Computed values

Within r2SCAN on HSE06 geometries, a carbon dopant on an oxygen site complexed with a silicon dopant on a hafnium site in polar orthorhombic HfO2 (Pca21, orthorhombic) (charge -1, spin 1/2, on the O site with 4 Hf at a mean 2.18 Å, about C1 symmetry, nucleus: Hf with 6 O at 2.05 to 2.29 Å and 1 C at 2.42 Å, 2.42 Å from the atom with the most spin) (remark: this charge is never the stable one; the electron may be partly the host's own; the isotropic part lacks core polarization) is found to have an A_iso(¹⁷⁷Hf) of -17.3 MHz and a dipolar ¹⁷⁷Hf hyperfine coupling constant T (A∥ = a_iso + 2T) of 0.83 MHz.